## Al-for-Si substitution at an undercoordinated Si site (three Si–N back bonds, one dangling bond) near the interface in SiO2-capped Si3N4, 2.0 Å into the amorphous Si3N4 from interface 1
TASK results
remark: one site in one model; the same calculation in HSE06 missed its lab check
defect level (0/-1) above EV of a-Si3N4: 2.82 eV